## a 3-atom Ag cluster on bare Ge(100), with buckled dimers (p(2×2)), lowest form found, unreacted with the surface
rev-vdW-DF2 results
remark: the same calculation in r2SCAN+rVV10 missed its lab check; may include a change of the surface itself; an atom lies within the surface
E_(N−1) + E1 − EN (adsorbed clusters and isolated adatom): 0.35 eV

## a 4-atom Ni cluster on Si(111), with one CH3 on each top Si atom, lowest form found, unreacted with the surface
r2SCAN+rVV10 results
remark: this method missed its lab check; an atom lies within the surface; may include a change of the surface itself; the lowest form lies wholly beneath the top layer; the flat form isn't level
E_(N−1) + E1 − EN (adsorbed clusters and isolated adatom): 0.65 eV